Computed values

According to r2SCAN meta-GGA, GeSi13 (Cm) has a shortest distance from Si to its first shell of neighbours of 2.350 Å and a longest distance from Si to its first shell of neighbours of 2.397 Å.